{"formula": "SrBaZr₂O₆", "sg": "No. 123", "xc": "PBE0", "remark": "doubtful: it includes the strain energy of another functional's geometry", "energy relative to the ordered Amm2 structure [meV per atom]": 1.907}